Q: What does r²SCAN+rVV10 give for the etch step *Zn + *OH + HF(g) → *Zn-F + H2O(g) (HF turning OH into H2O; once the site has reacted with 1 HF) on pristine wurtzite ZnO(10-10) (simulation cell of 1.34 nm²)?
A: The length of the new zinc–fluorine bond in the reaction product is 2.07 angstrom.